formula & symmetry & case & method & distance from the Mo atom to its nearest neighbour, P (charge +1) [Å] & displacement of the Mo atom from the lattice site (charge +1) [Å] & distance from the Mo atom to its nearest neighbour, P (charge 0) [Å] & displacement of the Mo atom from the lattice site (charge 0) [Å] & distance from the Mo atom to its nearest neighbour, P (charge -1) [Å] & displacement of the Mo atom from the lattice site (charge -1) [Å] \\
\hline
ordered In$_{0.25}$Al$_{0.75}$P & P$\bar{4}$3m & molybdenum atom occupying an aluminum lattice site, ordered alloy & HSE06 hybrid DFT & 2.38 & 0.01 & 2.42 & 0.01 & 2.46 & 0.01 \\